| compound | symmetry | system | method | remark | result | measured |
|---|---|---|---|---|---|---|
| Ga2Al5P7 | No. 160 | +2% uniaxial strain along [11-20], other dimensions held | SevenNet-l3i5+D3(BJ) (machine-learned potential) | - | strain energy per atom 3.851 meV/atom; applied uniaxial stress (σ > 0 for tension) 3.011 GPa | - |
| Ba2CaOsO6 | No. 87 | - | PBEsol+SOC | not the ground state; doubtful: the run may have ended in a false, metastable or unconverged electronic or spin state | density of states N(E) averaged over approximately EF ± 0.2 eV 0.551 states/eV per atom; highest spin magnetic moment among all atomic sites 0.514 μ_B; maximum on-site orbital magnetic moment (absolute value) 0.174 μ_B | - |
| Nb3Ru4In | No. 166 | +1.5% biaxial strain in the (0001) plane | MACE-MPA-0 (machine-learned potential) | - | volume per atom 16.4 Å³/atom | - |
| HfO2 | No. 29 | - | HSE06+BSE | - | binding energy of the lowest zero-momentum exciton 0.596 eV; lowest optically allowed excitonic transition energy 5.753 eV; refractive index at λ = 589 nm from the Bethe–Salpeter equation 2.245 | HfO2 (phase not stated): refractive index = 1.95 (infrared) |
| Ge2Si9C5 | No. 160 | - | r2SCAN | - | a-axis lattice constant 3.435 Å; cell length c 68.58 Å; density 3.257 g/cm³; average nearest-neighbour interatomic distance 1.992 Å | - |
| Ca3TaO6 | No. 12 | - | r2SCAN | - | a-axis lattice constant 9.914 Å; lattice parameter b 5.824 Å; cell length c 5.709 Å; density 4.814 g/cm³; average nearest-neighbour interatomic distance 2.083 Å; lattice angle β of the conventional cell 123.8 deg | - |
| Nb15V | No. 65 | +4.5% shear strain between [001] and [100] | WC | - | density of states N(E) averaged over approximately EF ± 0.4 eV 1.413 states/eV per atom | - |
| Cd2WNbN4 | No. 187 | - | r2SCAN | - | volume per atom 11.7 Å³/atom | - |
| V2CoNi3 | No. 123 | - | r2SCAN | - | frequency of the lowest Γ-point optical mode (negative values denote imaginary frequencies) 110.9 cm^-1 | - |
| TaFe2 | No. 227 | - | r2SCAN+rVV10 | - | net magnetic moment μ 1.39 μ_B/atom | - |
| Ag2TcF6 | No. 164 | on the lattice of Na2TcF6 | vdW-DF3-opt2 | doubtful: the average over energy may be far from the value at the Fermi level itself, and can even change the other way | density of states N(E) averaged over approximately EF ± 0.2 eV 1.584 states/eV per atom | - |
| LaCuCdAs2 | No. 156 | - | vdW-DF2 | without LO-TO splitting | maximum zone-center phonon frequency (no LO-TO splitting) 159 cm^-1 | - |
| Fe2Pt3Pd2 | C2/m | spins parallel | r2SCAN | - | volume per atom 14.5 Å³/atom | - |
| LaIrAg | Imma | - | PBEsol | - | computed band gap Eg 0.00 eV | - |
| Co2VSi2 | No. 139 | - | r2SCAN | - | computed band gap Eg 0.00 eV | - |
| H6InGaN2F6 | No. 8 | +1% biaxial strain in the (001) plane | HSE06@PBE | - | computed minimum vertical band gap 6.766 eV | - |